Simulation summary

## hexagonal Rh3Cu [No. 187], neutral rhodium vacancy (V_Rh) (next to 12 Rh), 36-atom simulation cell
DFT (r2SCAN) results
average outward displacement of the defect's nearest neighbors: -0.059 Å
largest atomic shift in the host crystal: 0.074 Å

## Sc3NiC4 [Immm]
r²SCAN+rVV10 results
formation energy per atom: -0.62 eV per atom

## triclinic GaAl2N2As [No. 1], cadmium substitutional on gallium (Cd_Ga) (site 1 of 2), sublattice concentration 1/8
DFT (LDA) results
mean density of states in a window of roughly ±0.4 eV centred on E_F: 0.066 states/eV per atom

## tetragonal WCo3Al2 [No. 123]
PET-OMat-S (machine-learned potential) results
isotropic shear modulus μ (Hill approximation): 120.8 GPa
Young's modulus (Voigt–Reuss–Hill average): 302.5 GPa
c11: 354.9 GPa
c12: 121.3 GPa
c13: 147.7 GPa
c33: 288.4 GPa

## monoclinic BaWO4 [No. 15], silicon substitutional on oxygen (Si_O), sublattice concentration 1/16
DD-RSH-CAM results
calculated energy gap between occupied and unoccupied states: 3.321 eV

## monoclinic Pd2PtSn4 [No. 12]
DFT-PBEsol results
volume per atom: 20.9 Å³ per atom

## hexagonal Ta4AlC3 [No. 194]
DFT (LDA) results
mean density of states in a window of roughly ±0.4 eV centred on E_F: 0.290 states/eV per atom

## tetragonal Ni4Cu3Zn [No. 139], aluminum substitutional on zinc (Al_Zn), sublattice concentration 1/4
DFT (r2SCAN) results
lattice parameter a: 3.970 Å
lattice parameter c: 11.21 Å
mean dopant–neighbour distance over the 8 closest atoms: 2.424 Å
ΔV_atom/V_atom: -0.024 %